Calculations on a neutral Hf-on-Al antisite in HfPd5Al (space group P4/mmm) (56-atom cell) with PBEsol yield a density of states N(E) averaged over approximately EF ± 0.4 eV of 0.195 states/eV per atom. Calculations on the (110) surface plane of Ga₂Rh₃V (space group P4/mmm) (6.0 Å slab) with PBEsol yield a density of states N(E) averaged over approximately EF ± 0.2 eV of 0.756 states/eV per atom. With mTASK, we obtain for the (100) surface plane of AgBS₂ (space group P2₁) (13.0 Å slab) an ionisation energy of 5.80 eV. Calculations on Nb₃Ti (space group P4/mmm) with r²SCAN yield an a of 4.655 Å and a unit-cell edge length c of 3.271 Å. Calculations on the neutral point defect V_Yb in cubic Laves phase Pt₂Yb (24-atom supercell) with v2-sregTM yield a density of states N(E) averaged over approximately EF ± 0.4 eV of 0.532 states/eV per atom. Calculations on the (100) surface plane of MnBaAs₂O₈ (space group C2/m) (12.1 Å slab) with r²SCAN+rVV10 (remark: not the ground state) yield an E_vac − E_CBM of 6.15 eV. Calculations on the point defect Pd_In (next to 1 Cl and 5 I) in In₄ClI₃ (space group Cmmm) (1/16 substitution) with vdW-DF2 (remark: doubtful: the cells may differ in a second way, such as a distortion that only some of them made, so their differences needn't come from the stated change) yield a calculated largest gap near EF of 0.548 eV and a calculated gap between the highest occupied and lowest unoccupied levels of 0.154 eV. With r²SCAN, we obtain for the (112̄0) surface plane of Cu₂YLaSi₂ (space group P3̄m1) (6.2 Å slab) (remark: doubtful: the cells may differ in a second way, such as a distortion that only some of them made, so their differences needn't come from the stated change) a density of states N(E) averaged over approximately EF ± 0.2 eV of 0.733 states/eV per atom. With SevenNet-0 (machine-learned potential), we obtain for the neutral point defect Nᵢ in SnTi₄N₂O (space group P6̄m2) (32-atom host supercell, chemical potentials taken from the elemental phases) a defect formation energy of 0.26 eV. Calculations on HgPd₅P (space group P4/mmm) with LDA (VWN) yield a density of states N(E) averaged over approximately EF ± 0.4 eV of 0.436 states/eV per atom. Calculations on the point defect W_Al in chalcopyrite AlAgS₂ (1/10 substitution) with PBEsol yield a total magnetization of the cell of 1 μ_B and a maximum spin magnetic moment on a single atom of 0.487 μ_B. Calculations on the point defect In_Ge (site 2 of 2) in Ge₂Bi₂Te₅ (space group R3m) (1/8 substitution) with r²SCAN (remark: doubtful: it includes the strain energy of another functional's geometry) yield a substitutional energy of -0.49 eV. With BEEF-vdW, we obtain for RhPS (space group P2₁3) a median photon energy hν for optical transitions of 3.111 eV. With PBEsol, we obtain for Al substituting for Fe in FeB2O4 (space group C2/c) (1 in 4) (remark: not the ground state) a density of states N(E) averaged over approximately EF ± 0.4 eV of 0.130 states/eV per atom, a spin polarization near EF of -99.89 %, a total magnetization of the cell of 11 μ_B and a maximum spin magnetic moment on a single atom of 3.284 μ_B. With rVV10, we obtain for AgNi₄Zr (space group F4̄3m) a density of states N(E) averaged over approximately EF ± 0.4 eV of 0.822 states/eV per atom. Calculations on the neutral point defect V_Te in a sheet of SiBiTe₃ (30-atom supercell) with HISS yield a calculated largest gap near EF of 1.575 eV and a calculated gap between the highest occupied and lowest unoccupied levels of 1.575 eV. With r²SCAN, we obtain for Rb incorporated on the K sublattice in KNa$_{2}$CrO$_{4}$ (space group I$\bar{4}$2m, tetragonal) (sublattice concentration 1/4) a substitutional energy of -0.04 eV. With HSE06, we obtain for the (001) surface plane of InMgSr₃ (space group Cmcm) (8.7 Å slab) a workfunction of 2.94 eV. With HISS, we obtain for W substituting for Sn in Cu2ZnSnS4 (space group I-4) (1 in 4) a calculated largest gap near EF of 1.560 eV, a calculated gap between the highest occupied and lowest unoccupied levels of 1.560 eV, a total magnetization of the cell of 2 μ_B and a maximum spin magnetic moment on a single atom of 1.251 μ_B. Calculations on MoW₃Ta₄ (space group Pmmm) with r²SCAN yield an a of 3.223 Å, a cell length b of 4.560 Å and a unit-cell edge length c of 9.116 Å. With mBEEF, we obtain for the neutral point defect Ga_Al in AlGa₃As₂Sb₂ (space group C2) (32-atom supercell) a calculated largest gap near EF of 0.736 eV and a calculated gap between the highest occupied and lowest unoccupied levels of 0.736 eV. Calculations on BiInSe₂ (space group R3̄m) with HSE06 (remark: doubtful: it includes the strain energy of another functional's geometry) yield a ΔHf of -0.37 eV per atom. With r²SCAN, we obtain for the neutral point defect V_As in niccolite (NiAs) (32-atom supercell) a density of states N(E) averaged over approximately EF ± 0.4 eV of 0.536 states/eV per atom. Calculations on the point defect Zr_Mo in MoB (space group C2/c) (1/14 substitution) with PET-OMat-S (machine-learned potential) yield a substitutional energy of -0.46 eV. With LDA, we obtain for Sb₂Se₅ (space group C2/m) a volume of 28.6 Å³ per atom. Calculations on the point defect Al_Nb in Cu3Au-type Ir₃Nb (1/8 substitution) with HSE06 yield a density of states N(E) averaged over approximately EF ± 0.4 eV of 0.276 states/eV per atom. With PET-OMat-S (machine-learned potential), we obtain for the (101̄0) surface plane of In₃Ca₄ (space group R3̄) (8.3 Å slab) a surface formation energy of 0.58 J/m^2. With r²SCAN, we obtain for the neutral point defect V_Sc in CuSc₂Y (space group Cmcm) (32-atom supercell) a density of states N(E) averaged over approximately EF ± 0.4 eV of 1.071 states/eV per atom. With PET-OMat-S (machine-learned potential), we obtain for the point defect Zn_Tl in TlKSe₃ (space group Cmc2₁) (1/8 substitution) a substitutional energy of 0.69 eV. Calculations on HfCu₂SeS₂ (space group P2₁/m) with B1WC yield a median photon energy hν for optical transitions of 5.083 eV. With r²SCAN+SOC, we obtain for the (100) surface of SrRhGa3 (space group I4mm) (13.0 Å film) (remark: doubtful: it includes the strain energy of another functional's geometry) a surface formation energy of 1.00 J/m^2. Calculations on Se3S5 (space group P1) with HSE06+D3(BJ) (remark: doubtful) yield a directional harmonic mean hole mass ⟨1/mh*⟩⁻¹ of 0.861 m_0.